We ran LC-ωPBE-D3(BJ)/SMD//B3LYP-D4 on the aqueous cleavage of the Ga-O bond of [Ga(OH)3-OSi(OH)3]⁻ (a cluster model of a silicate of Ga) by acid hydrolysis with H3O⁺ (3 further explicit waters, etchant at 1 mol/L, hydrolysis) (remark: this method missed its lab check; includes the metal's uptake of water; the metal may hold too few waters; forms with a further bridge, which can be much lower, were left out) and found that its Gibbs free energy of the reactant complex relative to the separated reactants at 25 °C is -22.4 kJ/mol, its activation free energy ΔG‡ for breaking the Ga-O bond at 25 °C (referenced to infinitely separated reactants) is 13.3 kJ/mol and its G(product complex) − G(separated reactants) at 25 °C is -4.1 kJ/mol.
We ran DD-RSH-CAM on a Nb dopant on a Ga site (Nb_Ga) in IGZO (R3m) and found that its minimum Nb–O interatomic distance in charge state +2 is 1.87 Å, its niobium displacement from the lattice site in the +2 charge state is 0.00 Å, its minimum Nb–O interatomic distance in charge state +1 is 1.87 Å and its niobium displacement from the lattice site in the +1 charge state is 0.09 Å.
We ran B2GP-PLYP-D3(BJ)//ωB97X-D3(BJ) on the gas-phase dissociative electron attachment e⁻ + AsH(iPr) → AsH + iPr⁻ (remark: not checked against measurements) and found that its thermodynamic threshold (T = 0 K) is 2.61 eV.
When Ni on Al's site in alpha-Al2O3 (R-3c) (charge +1, no free-carrier scattering, 1e20 defects/cm³) is calculated with PBEsol (partly with r²SCAN force constants) + T-matrix and Boltzmann transport (remark: the same calculation in r2SCAN missed its lab check on dopants that give free carriers; the defect's scattering is probably a little low), the mean phonon scattering rate at 2 THz due solely to defect-induced IFC changes is 0.12 ns⁻¹, the mean phonon scattering rate at 3 THz due solely to defect-induced IFC changes is 0.66 ns⁻¹, the mean phonon scattering rate at 4 THz due solely to defect-induced IFC changes is 2.1 ns⁻¹, the mean phonon scattering rate at 6 THz due solely to defect-induced IFC changes is 14 ns⁻¹, the mean phonon scattering rate at 8 THz due solely to defect-induced IFC changes is 34 ns⁻¹ and the mean phonon scattering rate at 12 THz due solely to defect-induced IFC changes is 65 ns⁻¹.